{"compound": "HNEtMe adsorbed on bare RuAl(110)", "system": "intact molecule, surface coverage 1.00 nm^-2", "method": "vdW-DF2", "shortest N-Ru bond length between adsorbate and surface [Å]": 2.44}
{"compound": "H-terminated Si₀.₅Ge₀.₅(100)-(2×1) with one H per dimer atom", "system": "etch step (*Ge)(*GeH)(*Si)Si(OH) + H2O(g) + H2O(g) → (*Ge)(*GeH)Si(OH)2 + *SiH + H2O(g) (H2O breaking the Si-Si back bond, with a second H2O as the proton's relay), silicon atom with starting bonds of 1.66 Å to oxygen, 2.36 Å to silicon and 2.41 and 2.47 Å to germanium, losing the 2.36 Å bond, 1.22 nm² simulation cell", "method": "RPBE//r²SCAN+rVV10", "remark": "not checked against measurements; one random arrangement of the alloy", "co-adsorption energy of the two reactant molecules (negative if bound) [eV]": -0.21, "energy of the separated products relative to the separated reactants [eV]": 0.02, "net energy change from separated reactants to separated products at the best site located [eV]": -0.03, "reaction energy from separated reactants to adsorbed products [eV]": 0.08, "energy required to desorb the volatile reaction product [eV]": -0.06}
{"compound": "the aqueous cleavage of the Si-N bond of Si(NH2)(OH)2-NHSiH3 (a cluster model of silicon nitride) by water", "system": "3 further explicit waters, in pure water, associative path", "method": "ωB97M-V/SMD//B3LYP-D4", "remark": "this method missed its lab check", "free energy of the pre-reaction complex with respect to the isolated reactants at 25 °C [kJ/mol]": 20.7, "G_rel of the 1st TS (Si–O formation with 2-fold H transfer, 25 °C, separated reactants as reference) [kJ/mol]": 53.8, "free-energy difference at 25 °C (first intermediate, an adduct, minus separated reactants) [kJ/mol]": -10.0, "Gibbs free energy of the second transition state (H transfer) relative to the separated reactants at 25 °C [kJ/mol]": 34.6, "Gibbs free energy change from the separated reactants to the second intermediate, an adduct, at 25 °C [kJ/mol]": 33.2, "Gibbs free energy of the third intermediate (adduct) relative to the separated reactants at 25 °C [kJ/mol]": 16.4}
{"compound": "unsupported (001) nanosheet comprising 4 cationic layers of orthorhombic Pbcn-Hf₀.₅Zr₀.₅O₂", "system": "Miller indices referred to a 5.0 × 5.7 × 5.2 Å cell, alternating Hf and Zr planes, clean surface", "method": "r²SCAN on r²SCAN+rVV10 geometries", "remark": "not checked against measurements", "surface formation energy (mean of both faces) [J m-2]": 1.70, "excess energy over the monoclinic bulk crystal (space group P21/c) [meV per cation]": 857.0, "total energy of the corresponding bulk phase relative to the bulk m-phase (P21/c) [meV per cation]": 107.5, "absolute vacuum-level difference between the two surfaces [eV]": 0.00}
{"compound": "non-crystalline Ga-Zn oxide of metal composition Ga:Zn = 1:1", "system": "Ga atom (bonded to 4 O at 1.81 to 1.85 Å), undefected host, quenched structure no. 1", "method": "r2SCAN", "remark": "such values missed their lab check; a learned potential made the glass", "gallium-71 quadrupolar coupling C_Q [MHz]": -3.3, "ηQ": 0.87}
{"compound": "bare (110) face of tungsten", "system": "reaction Hf(NMe2)4 → Hf(NMe2)3* + NMe2* (Hf(NMe2)4 = tetrakis(dimethylamido)hafnium), 10 Pa gas pressure, 1.13 nm² cell", "method": "transition-state theory on rev-vdW-DF2//r²SCAN+rVV10", "remark": "this method missed its lab check on sticking probabilities; a higher saddle may lie on the way; with estimated vibrations", "log10 of the forward rate constant from the adsorbed state (s⁻¹) at 250 °C": 8.8}
{"compound": "a 5-atom Al cluster on bare MgO(100)", "system": "unreacted with the surface", "method": "PBEsol", "remark": "the same calculation in r2SCAN+rVV10 missed its lab check", "energy of the heaped or upright form less the flat-lying form [eV]": -0.43}
{"compound": "gas-phase reaction Ta(NMe2)5 + H2O → Ta(NMe2)4(OH) + HNMe2", "method": "PBE0-D3(BJ)", "absolute wavenumber of the transition state's imaginary normal mode [1/cm]": 320, "length of the O-H bond being cleaved at the first-order saddle point [Å]": 1.079, "length of the Ta-N bond being cleaved at the first-order saddle point [Å]": 2.223, "internuclear distance of the partially formed N-H bond in the activated complex [Å]": 1.501, "internuclear distance of the partially formed Ta-O bond in the activated complex [Å]": 2.332}
{"compound": "W native oxide, modeled as a-WO₃ with 4.1 OH/nm²", "system": "reaction [C4H9S]* + MoCl5 → Cl* + [C4H9S]MoCl4 at a full inhibitor layer of butanethiol (bound by BuSH + OH* → C4H9S* + H2O; 4.1 per nm²), 10 Pa gas pressure, 1.46 nm² cell", "method": "transition-state theory on HSE06-D3(BJ)//r²SCAN+rVV10", "remark": "not checked against measurements; a lower path may exist; an unconfirmed saddle; one patch of a glass that a learned potential made; with estimated vibrations", "Arrhenius activation energy at 400 °C, relative to the adsorbed state [eV]": 1.06, "log10 of the forward rate constant from the adsorbed state (s⁻¹) at 400 °C": 4.6, "lg of the reactive collision probability at the surface at 400 °C": -7.1}
{"compound": "ScAl₇N₈", "space_group": "Cm", "system": "Zr_Sc center, atomically ordered alloy", "method": "HSE06", "remark": "this method missed its lab check on levels", "0–0 transition energy for hole capture starting from charge state 0 [eV]": 4.80, "Franck–Condon shift for hole capture at charge 0 [eV]": 0.81, "mean phonon energy of the q → q + 1 hole-capture transition with q = 0 [meV]": 79, "Huang–Rhys factor (lower bound) for hole capture in the 0 charge state": 10.2, "classical energy barrier for hole capture by multiphonon emission at charge 0 [eV]": 4.94, "luminescence peak if a centre of charge 0 captures a hole radiatively [eV]": 4.00}
{"compound": "m-zirconia", "system": "Ge_Zr center, charge -2, atom: O with 3 Zr at 2.10 to 2.16 Å and 1 Ge at 2.70 Å, 2.7 Å from the defect", "method": "HSE06 ΔSCF on r²SCAN geometries", "remark": "such values missed their lab check", "O 1s core-level shift relative to the same site in the perfect crystal [eV]": -0.98, "O 1s core-level shift with respect to the site-averaged pristine bulk value [eV]": -0.74}
{"compound": "the intermediate in the aqueous cleavage of the Si-O bond of Si(OH)-O at a bridgehead of the cage Si(OSiH2O)3SiH (a cluster model of SiO2) by HF2⁻", "system": "3 further explicit waters, etchant at 1 mol/L, associative path; at this point: adduct", "method": "B3LYP-D4/C-PCM", "Si-O bond distance (bond to the leaving group) [Å]": 1.803, "length of the new Si-F bond [Å]": 1.711, "∠(new bond, bond to LG) [°]": 178}
{"compound": "(2×2)-O_hcp/Ru(0001) at θ_O = 0.25", "system": "N atom (bonded to 2 C and Al; one of 3 alike) of intact adsorbed Al(NMe2)3, at a coverage of 0.99/nm²", "method": "RPBE ΔSCF on r²SCAN+rVV10 geometries", "remark": "its lab check passed, but had no case like this", "N 1s core-level binding energy relative to EF (calibrated against one experimental peak) [eV]": 397.68}
{"compound": "wet-etch step in which aqueous F⁻ breaks the B-N bond of the SiBN cluster model B(OH)₂-NHSiH₃", "system": "explicit solvation by 3 further H2O, 1 mol dm⁻³ etchant, by an associative mechanism", "method": "LC-ωPBE-D3(BJ)/SMD//B3LYP-D4", "remark": "this method missed its lab check", "Gibbs free energy barrier at 25 °C (largest rise from the reactants or any preceding minimum) [kJ/mol]": 73.8, "per-bond log10 TST rate (rate in s⁻¹) for 1 M etchant at T = 25 °C": -0.1}
{"compound": "an O vacancy in amorphous In-Zn oxide (In:Zn = 5:1)", "system": "Fermi level at the conduction band minimum, against ½O2", "method": "r2SCAN", "remark": "a learned potential made the glass; not checked against measurements; some of its traps are shallow in r2SCAN, and may ionise in a larger cell", "root-mean-square deviation of the formation energy from its site average, charge 0 [eV]": 0.49}
{"compound": "La,Sc-codoped t-HfO₂ (P42/nmc) with 3.12% La and 3.12% Sc on the cation sublattice and 1.56% of O sites vacant for charge compensation", "system": "zero stress, one Hf₃₀LaScO₆₃ special quasirandom structure (SQS)", "method": "LDA", "remark": "not checked against measurements; the tetragonal cell is distorted, and is tetragonal only on average", "mean high-frequency relative permittivity": 5.16}
{"compound": "gas-phase reaction Mo(CO)5 + Si(NH2)4 → MoH(NHSi(NH2)3)(CO)5", "system": "second reactant: a molecular model of an amino group; surface modeled: silicon nitride", "method": "ωB97M-V//ωB97X-D3(BJ)", "ratio of the Eckart tunneling-corrected to the uncorrected rate constant for the highest TS at 100 °C": 2, "ratio of the Eckart tunneling-corrected to the uncorrected rate constant for the highest TS at 200 °C": 1.5, "ratio of the Eckart tunneling-corrected to the uncorrected rate constant for the highest TS at 300 °C": 1.3, "ratio of the Eckart tunneling-corrected to the uncorrected rate constant for the highest TS at 400 °C": 1.2}
{"compound": "non-crystalline Ga-Zn oxide of metal composition Ga:Zn = 5:1", "system": "Ga atom (neighbours O at 1.81, 1.84 and 1.85 Å; H at 1.59 Å; nearest metal Ga at 3.06 Å; 1.59 Å from the defect) at an O vacancy holding one H (charge 0; as H on metal; the missing O was bonded to 3 Ga and 1 Zn; nearest metals Ga at 1.6 Å, Ga at 1.9 Å, Ga at 2.3 Å, Zn at 2.7 Å and Ga at 3.4 Å)", "method": "LAK on r²SCAN geometries", "remark": "not checked against measurements; a learned potential made the glass; the isotropic part lacks core polarization; this form is never the stable one in HSE06", "isotropic ⁶⁹Ga hyperfine interaction A_iso [MHz]": 481, "smallest-magnitude principal value of the ⁶⁹Ga hyperfine tensor [MHz]": 459, "intermediate-magnitude principal value of the ⁶⁹Ga hyperfine tensor [MHz]": 459, "largest-magnitude ⁶⁹Ga A-tensor principal component [MHz]": 525}
{"compound": "the reaction CH2CNHCH* → CH2CNHC* + H* on Rh(111)", "method": "rev-vdW-DF2", "remark": "not checked against measurements", "ΔEr (each adsorbed species calculated separately) [eV]": 0.12}
{"compound": "T-phase (P4mm) BaTiO₃ (001) layer between two grounded Pt (001) contacts", "system": "17 cation planes thick, ending in BaO, at -3% biaxial strain, fcc Pt strained to fit the film, single domain, at the interface that the polarization points toward", "method": "r²SCAN+rVV10", "remark": "not checked against measurements; an interface reacted", "number of contacts from film Ba to electrode Pt, normalized by interface area [per nm²]": 33.8, "d_min(Ba_film–Pt_electrode) [Å]": 3.10, "average Ba–Pt contact length (Ba in the film, Pt in the electrode) [Å]": 3.90}
{"compound": "gaseous SiMeF", "system": "name: fluoro(methyl)silicon", "method": "ωB97X-D3(BJ)", "Hirshfeld charge of the silicon atom [e]": 0.31, "Hirshfeld charge on the CH₃ ligand [e]": -0.10, "Hirshfeld charge of the fluorine atom [e]": -0.21}
{"compound": "gaseous SnEt3Cl⁻", "system": "doublet, anion of: chlorotriethyltin", "method": "ωB97X-D3(BJ)", "ZPE correction [eV]": 5.295}
{"compound": "SrAlSi", "space_group": "P6̄m2", "system": "DFT-r2SCAN optimised crystal structure", "method": "r2SCAN", "mean Fermi velocity vF [×10⁵ m/s]": 6.42}
{"compound": "short-circuited Rh(111)/Hf₀.₅Zr₀.₅O₂(111)/Rh(111) capacitor with the film in the ferroelectric Pca2_1 phase", "system": "6 cation planes thick, ordered alloy, fcc Rh strained to fit the film, abrupt single-domain model, polarization counted from cubic fluorite, polarized from bottom to top, with one O vacancy in the outermost layer at the top interface, one per 45 Å², neutral cell", "method": "r²SCAN+rVV10", "remark": "not checked against measurements", "distance from the vacancy to the nearest Zr atom after relaxation [Å]": 2.07, "distance from the vacancy to the nearest Rh atom after relaxation [Å]": 1.83, "distance from the vacancy to the nearest O atom after relaxation [Å]": 2.15, "distance from the vacancy to the nearest Hf atom after relaxation [Å]": 2.01}